Simulation summary

| Crystal | Case | Theory | Remark | Transition level above valence band of amorphous In2O3 (+2/0) [eV] |
|---|---|---|---|---|
| near-interface oxygen vacancy in the a-HfO₂/a-In₂O₃ stack with 2 Al substituted for 2 Hf next to the vacancy | 0.0 Å into the a-HfO₂ from interface 1 | TASK | one site in one model; the defect moves or rebonds away from this site; a nearby site is lower; a lower state of another sort isn't counted; the same calculation in HSE06 missed its lab check | 0.69 |